DFT results

C23H14O [P-1] by r2SCAN+rVV10 shifted to the HSE06 gap -> zero-frequency electronic refractive index 2.07, electronic dielectric constant 4.27, refractive index at 589 nm 2.34, optical anisotropy Δn in the long-wavelength limit 0.740, optical anisotropy Δn (589 nm) 1.221, optical absorption edge at 1 μm⁻¹ (direct transitions only) 2.52 eV
Ba2OSe [Pnma] by r2SCAN+rVV10 shifted to the HSE06 gap -> zero-frequency electronic refractive index 2.04, electronic dielectric constant 4.18, refractive index at 589 nm 2.14, optical anisotropy Δn in the long-wavelength limit 0.042, optical anisotropy Δn (589 nm) 0.067, Abbe no. 13